DFT results

- Cu3Pt3Ti2(10-10) surface (#155), 4.0 Å thick film: HSE12s computed VBM–CBM gap 0.0 eV
- Pb2Pd, (100) surface slab, about 14 Å thick, with indium in place of the outermost lead: HSE06 computed VBM–CBM gap 0.0 eV
- IrCs2Cl4Br2(100) surface (#139), 11.1 Å thick film: HSE06 (remark: doubtful: the cells may be in different spin or electronic states, so their differences needn't come from the stated change) computed VBM–CBM gap 1.0 eV
- Na2FrSbS4(100) surface (#121), 7.3 Å thick film: HISS computed VBM–CBM gap 3.9 eV